Simulation summary

When ordered PbZnS0.5Se1.5 [Pm, monoclinic] is calculated with PBEsol, the mass per unit volume is 7.300 g cm⁻³, the mean nearest-neighbour (NN) spacing is 2.606 Å, the lattice parameter a is 7.085 Å, the unit cell dimension b is 3.833 Å, the cell parameter along the c axis is 7.381 Å and the conventional-cell β is 112.5 °.

We ran PET-OMat-S (machine-learned potential) on Al2CoY [Cmcm, orthorhombic] and found that its volume per atom is 17.7 A^3/atom.

We ran PBEsol on TaNb2Au6Ga3 [Cmmm] (remark: without LO-TO splitting) and found that its ω_max(Γ) is 198 1/cm.

When B2 ReTi is calculated with SevenNet-0 (machine-learned potential), the E_f is -0.49 eV/atom.

When ordered In0.5Al0.5Cl3 [C2, monoclinic] ((001)-plane biaxial strain: +0.5%) is calculated with vdW-DF-cx, the volume per atom is 25.0 A^3/atom.

When Co2ZrAs2 [I4/mmm, tetragonal] is calculated with HSE06 (remark: without LO-TO splitting), the ω_max(Γ) is 333 1/cm.

When GaAlSe3 [Cc, monoclinic] is calculated with rMS-RPBEl, the E_f is -0.70 eV/atom.

We ran HSE06 on ordered RbNaSe0.5Te0.5 [P4mm, tetragonal] and found that its calculated band gap Eg is 2.71 eV.

Measurements on AlAu (monoclinic B31, P21/m) find a density of 10.7 g/cm³. When AlAu [P-6m2, hexagonal] is calculated with r²SCAN, the lattice parameter a is 3.898 Å, the cell parameter along the c axis is 2.814 Å, the mass per unit volume is 10.04 g cm⁻³ and the mean nearest-neighbour (NN) spacing is 2.654 Å.

We ran HSE06 on Y2In3SbTe6 [Cm, monoclinic] and found that its volume per atom is 34.7 A^3/atom.

We ran PBEsol on CoAuNa2O4 [Cm, monoclinic] (remark: doubtful: it relaxed to a cell whose proportions differ from the given one's by over 8%) and found that its E_f is -1.00 eV/atom.

We ran HISS on Nb2TaMo [Cmm2] and found that its density of states within about 0.2 eV of the Fermi energy is 0.820 states/eV per atom and its Fermi-surface average of vF is 5.508 10⁵ m/s.